{"compound": "cubic Sr2Si", "space_group": "Fm-3m", "system": "temperature: 900, bands: hse06, carriers: electrons, doping: 19", "method": "AMSET without the carriers' screening of phonons (r2SCAN's bands fitted to HSE06's, with spin-orbit coupling)", "μe (AMSET, 900 K) [cm²/(V s)]": 9, "electron mobility μe at 900 K along the second-highest-mobility axis (AMSET) [cm²/(V s)]": 9, "polar optical phonon (POP) fraction of intrinsic electron scattering at 900 K [%]": 86, "polar optical phonon scattering rate of electrons in the pure crystal at 900 K [per ps]": 235.1, "μe (n = 10¹⁹ cm⁻³, 900 K, AMSET) [cm²/(V s)]": 9, "electrical conductivity at an electron concentration of 10¹⁹ cm⁻³ and 900 K (AMSET) [S/cm]": 17}